Computed values

At the PBE level, L12 CuPt3 (space group Pm-3m) (+1.2% shear strain between [110] and [001]) shows a mean density of states in a window of roughly ±0.2 eV centred on EF of 0.857 states/eV per atom, a strain energy Es of 0.654 meV/atom and a shear stress σs of 1.187 GPa.
According to vdW-DF-cx, TiSi₂ (titanium disilicide) (space group No. 225) has a mean density of states in a window of roughly ±0.2 eV centred on EF of 1.137 states/eV per atom, a ⟨vF⟩ of 3.548 10⁵ m/s and a maximum site-projected spin moment of 0.000 μ_B.
At the PBEsol level, Ni₄MgGe (space group No. 187) shows a mean density of states in a window of roughly ±0.2 eV centred on EF of 0.629 states/eV per atom.
According to rVV10, NbSTe (space group No. 187) has a mean density of states in a window of roughly ±0.2 eV centred on EF of 1.222 states/eV per atom.
According to PBEsol, PbV₂SnO₆ (space group No. 225) has a mean density of states in a window of roughly ±0.2 eV centred on EF of 0.348 states/eV per atom, a spin polarization near the Fermi level of 10.80 % and a maximum site-projected spin moment of 0.297 μ_B.
According to PBE, Re2SSe2Te (space group P3m1) has a mean density of states in a window of roughly ±0.2 eV centred on EF of 0.742 states/eV per atom.
According to WC, TiTeSe (space group No. 156) has a mean density of states in a window of roughly ±0.2 eV centred on EF of 0.415 states/eV per atom and a ⟨vF⟩ of 3.576 10⁵ m/s.
At the PBE level, AuSn3 (space group Pm-3m) (remark: doubtful) shows a mean density of states in a window of roughly ±0.2 eV centred on EF of 0.421 states/eV per atom.